Q: What does r²SCAN give for Ag on Zn's site in Zn2SnO4 (P4122) (on the 4a site with 6 O neighbours at a mean 2.13 Å) (remark: this charge state isn't settled)?
A: The d_min(Ag–O), q = +2 is 2.05 Å, the off-center distance of the Ag dopant, charge state +2 is 0.11 Å, the d_min(Ag–O), q = +1 is 2.15 Å, the off-center distance of the Ag dopant, charge state +1 is 0.08 Å, the d_min(Ag–O), q = 0 is 2.17 Å and the off-center distance of the Ag dopant, charge state 0 is 0.05 Å.

Q: What does r²SCAN give for Ag on Y's site in YAG (Y3Al5O12) (Ia-3d) (remark: this charge state isn't settled)?
A: The d_min(Ag–O), q = +1 is 2.28 Å and the off-center distance of the Ag dopant, charge state +1 is 0.09 Å.

Task: estimate the r²SCAN result for an Ag interstitial in alpha-Ga2O3 (R-3c).
Answer: d_min(Ag–O), q = +4 1.97 Å, d_min(Ag–O), q = +3 2.05 Å, d_min(Ag–O), q = +2 2.11 Å and d_min(Ag–O), q = +1 2.20 Å